[r²SCAN] magnesium lead tin selenide (MgPb3Sn2Se6) [P3m1] (remark: doubtful: the gap is so narrow that the bands may be inverted): electron band mass = 0.23 m₀